First-principles data

crystal	symmetry	method	remark	result
HfNb3	Cmcm	r²SCAN	-	PDOS(EF) of hafnium 5d orbitals per eV per atom of Hf 1.01; PDOS(EF) of niobium 4d orbitals per eV per atom of Nb 1.03
monoclinic V3SI7	Cm	r2SCAN+U+rVV10	-	principal component of the electric field gradient at the sulfur site 0.85 ×10²¹ V/m²; EFG asymmetry parameter η at the S site 0.65; S quadrupolar coupling constant CQ (absolute value) 1.43 MHz; highest zero-field quadrupole resonance frequency of the S nuclei 0.764 MHz
CoRhF6	C2	HSE	-	size of the largest magnetic moment inside any cobalt atomic sphere 2.68 Bohr magnetons; size of the largest magnetic moment inside any rhodium atomic sphere 0.62 Bohr magnetons
orthorhombic Ca-Ga-Al compound Ca3Ga2Al9	Immm	r²SCAN	metallic, and in good metals electrons carry most of the heat	bulk-to-shear modulus ratio 1.87; longitudinal sound velocity 5.89 km s⁻¹; sound velocity vT (shear mode) 3.29 km s⁻¹; average elastic wave velocity vm 3.66 km s⁻¹; Debye temperature θD 401 K; κph,min 0.94 W m⁻¹ K⁻¹
monoclinic CdZnTeSe	Cc	r2SCAN+rVV10	-	effective hole mass along a direction tilted 11° from the normal to the b–c plane 0.24 m₀; effective hole mass parallel to b 0.78 m₀; m* of holes at 11° from the c-axis 1.5 m₀
monoclinic Zr4CSe5	C2/m	r²SCAN	-	bare intraband plasma frequency ħω_p 2.69 eV; minimum Drude plasma frequency over polarization directions 1.56 eV; energy of the lowest plasmon mode 0.94 eV; above-plasmon transparency window width 0.00 eV; percentage of solar radiation absorbed by an opaque slab 62 %; visible light transmittance of a 10 nm film 32 %
tetragonal Hf-Pd compound Hf2Pd	I4/mmm	r²SCAN	-	closest Hf–Pd contact distance 2.88 Å
hexagonal titanium gallium germanide Ti6GaGe	P-6m2	r²SCAN	-	total magnetic moment per atom 0.00 μ_B/atom